Simulation summary

β-Si3N4 (10-10) surface without adsorbates, C atom (in CH3; bonded to 3 H, and to Si of the surface; one of 2 alike) of reacted GaMe3 (split into CH3Ga (on N) and 2 × CH3 (on Si)), coverage = 0.76/nm2; PBEsol ΔSCF on r2SCAN+rVV10 geometries (remark: not checked against measurements; other products may be lower); ΔBE(C 1s) vs. C bonded to 3 H and Ga in GaMe3(g): 0.60 eV